{"compound": "native tungsten oxide, modeled as amorphous WO₃ with 4.1 OH groups per nm², relative to amorphous SiO₂ with 4.1 OH groups per nm²", "system": "initial uptake of Mo(C6H6)2 with no inhibitor, precursor at 10 Pa", "method": "transition-state theory on optB88-vdW//r²SCAN+rVV10 (no better than guessing on published processes)", "remark": "r2SCAN+rVV10 missed its lab check on sticking probabilities; first steps on ideal surfaces, not a film's selectivity; one patch of a glass that a learned potential made; the limits are for a further step that takes 1 s or no time; the slab has a lower form; this approach missed its lab check on selectivity; uptake on SiO2 may be too low; uptake on oxidised W is rough", "lower limit of log10 of the uptake rate on oxidised W over that on SiO2 (150 °C)": 0.0, "lower limit of log10 of the uptake rate on oxidised W over that on SiO2 (250 °C)": 0.2, "lower limit of log10 of the uptake rate on oxidised W over that on SiO2 (350 °C)": 0.2, "upper limit of log10 of the uptake rate on oxidised W over that on SiO2 (150 °C)": 3.4, "upper limit of log10 of the uptake rate on oxidised W over that on SiO2 (250 °C)": 5.9, "upper limit of log10 of the uptake rate on oxidised W over that on SiO2 (350 °C)": 7.3}